ordered PtGe$_{0.5}$Si$_{0.5}$(100) surface (Pmn2$_{1}$, orthorhombic), 5.4 Å thick film by GGA-PBEsol → work function 4.82 eV
anatase (titanium dioxide), (110) surface plane, 12.0 Å thick film by HSE → electron affinity 3.99 eV [observed: TiO2 (anatase, I41/amd): electron affinity 3.9 eV]
Mg$_{2}$CdZn$_{3}$O$_{6}$ (R3, rhombohedral) by GGA-PBEsol → mean electron mass 0.20 electron masses
ordered LiTa$_{0.5}$Nb$_{0.5}$O$_{3}$ (R3, rhombohedral) by PET-OMat-S (machine-learned potential) → energy of mixing from LiTaO3 and LiNbO3 in the R3c structure 2.717 meV/atom
CdHgTe2 (P3m1) by PBEsol+D3(BJ) (remark: doubtful: it includes the strain energy of another functional's geometry) → energy of formation -0.12 eV per atom
calcium hydride chloride(11$\bar{2}$0) surface (P6$_{3}$/mmc, hexagonal), 7.7 Å thick film by PW91 → electron affinity 1.38 eV
ordered Sn$_{0.5}$Ge$_{0.5}$S$_{0.5}$Se$_{0.5}$ (Pmc2$_{1}$, orthorhombic), ultrathin sheet, number of layers: 3 by rev-vdW-DF2 → hole mass (harmonic mean over directions) 0.461 m_e
ordered Ge$_{2.5}$Si$_{0.5}$N$_{4}$ (Pm, monoclinic), neutral oxygen interstitial (O$_{i}$), 28 atoms per supercell, pure elements as reference by GGA-PBE → defect formation energy 1.28 eV
ordered Mg$_{0.5}$Hg$_{0.5}$Te(11$\bar{2}$0) surface (R3m, rhombohedral), 9.2 Å thick film by HSE06@PBE → ionization potential 5.78 eV
InGa2AlSb2As2 (Cm) by r²SCAN → calculated band gap 0.46 eV
Zn$_{3}$S$_{2}$Se(100) surface (Imm2, orthorhombic), 7.7 Å thick film by DFT-LDA (remark: doubtful: it includes the strain energy of another functional's geometry) → surface energy 0.58 J/m²
LaLuY$_{2}$O$_{6}$ (P3m1, trigonal) by SevenNet-0 (machine-learned potential) → volume 14.2 Å³ per atom